formula & case & theory & remark & result \\
\hline
Ir(111) surface with a 1/4 ML (2×2) oxygen overlayer in fcc hollow sites & N atom (bonded to 2 C and Zr; N-C 1.45 Å, N-Zr 2.11 Å) of intact adsorbed ZrCp(NMe2)3, adsorbed at a surface density of 0.98 × 10¹⁴ per cm² & PBEsol ΔSCF on r2SCAN+rVV10 geometries & its lab check passed, but had no case like this; the hole is probably overscreened in this small cell; a charge-transfer final state, so the main line may lie higher & N 1s core-level binding energy (CLBE, Fermi-level reference, aligned to one measured peak) 397.47 eV \\
the aqueous equilibrium [TiOCl3(OH)]²⁻ + Cl⁻ + H⁺ ⇌ [TiOCl4(H2O)]²⁻ & - & r2SCAN-D4/SMD//B3LYP-D4 with 12 explicit outer waters & not checked against measurements, and ωB97M-V/SMD's mean absolute error on binding constants is 1.8 log units & log K at 25 °C -1.6 \\
Ru-for-Pt substitution in a freestanding 1T-phase PtSe2 monolayer & - & hybrid DFT (HSE06) & such sites, shapes and spins missed their lab check & d_min(Ru–Se) in charge state -1 2.51 angstrom; Bader (QTAIM) charge of the Ru atom, q = -1 0.59 e; total magnetic moment (spin only) in charge state -2 0.0 μB; d_min(Ru–Se) in charge state -2 2.49 angstrom; Bader (QTAIM) charge of the Ru atom, q = -2 0.41 e \\
vacancy-compensated Ge-doped zinc-blende AlN (Ge on 6.25% and vacancies on 2.08% of cation sites) & cell and ions relaxed to zero stress, single Al44Ge3N48 SQS cell & DFT-PBEsol & not checked against measurements & unit-cell parameter a 4.383 angstrom \\